Calculated properties

HSE12s predicts that AsNi₅Zn₂(100) [I4/mmm] (t_film = 9.0 Å) has a D(E) averaged from about 0.2 eV below to about 0.2 eV above EF of 0.406 states/eV per atom.
PBEsol gives Mn₂NPY(100) [Cmcm] (t_film = 5.4 Å) a D(E) averaged from about 0.2 eV below to about 0.2 eV above EF of 0.613 states/eV per atom, a spin polarisation in the vicinity of the Fermi level of -11.74 % and a largest on-site spin moment of 1.760 Bohr magnetons.
PBEsol gives CaCo₄LaP₄(101) [P4/mmm] (t_film = 7.1 Å) a D(E) averaged from about 0.2 eV below to about 0.2 eV above EF of 0.486 states/eV per atom and a largest on-site spin moment of 0.000 Bohr magnetons.
HSE06 gives the (010) surface of SrAu2Sn2 [P21/m] (9.2 Å film) a D(E) averaged from about 0.2 eV below to about 0.2 eV above EF of 0.414 states/eV per atom.
HSE06 gives the (0001) surface of Mg4In3 [P63/m] (5.3 Å film) a D(E) averaged from about 0.2 eV below to about 0.2 eV above EF of 0.465 states/eV per atom.
LDA gives a freestanding sheet of cobalt(IV) oxide [R-3m] (1-layer-thick film) a D(E) averaged from about 0.2 eV below to about 0.2 eV above EF of 0.822 states/eV per atom, a spin polarisation in the vicinity of the Fermi level of -54.61 % and a largest on-site spin moment of 0.731 Bohr magnetons.
PBEsol predicts that FeNi₂Rh(100) [I4/mmm] (t_film = 7.1 Å) has a D(E) averaged from about 0.2 eV below to about 0.2 eV above EF of 1.082 states/eV per atom, a spin polarisation in the vicinity of the Fermi level of -25.57 % and a largest on-site spin moment of 3.106 Bohr magnetons.
r²SCAN gives Ni₄Ru(010) [Immm] (t_film = 5.3 Å) a D(E) averaged from about 0.2 eV below to about 0.2 eV above EF of 1.250 states/eV per atom, a spin polarisation in the vicinity of the Fermi level of -48.54 % and a largest on-site spin moment of 1.220 Bohr magnetons.
PBEsol predicts that a film, in (10-10) orientation, of Au₆BaSr₂ (film thickness ca. 7 Å, Miller–Bravais indices {11-20} in the hexagonal parent, Ag substitution at the outermost Au positions) has a D(E) averaged from about 0.2 eV below to about 0.2 eV above EF of 0.336 states/eV per atom.
r²SCAN predicts that As₂Ni₈Sn(001) [P-1] (t_film = 6.0 Å) has a D(E) averaged from about 0.2 eV below to about 0.2 eV above EF of 0.978 states/eV per atom.
HSE06 predicts that Sc₃SeSi(100) [P2₁/m] (t_film = 14.9 Å) has a D(E) averaged from about 0.2 eV below to about 0.2 eV above EF of 0.481 states/eV per atom.
HSE06 gives a (110) film of TiRuRhZn (about 9 Å thick) a D(E) averaged from about 0.2 eV below to about 0.2 eV above EF of 0.437 states/eV per atom.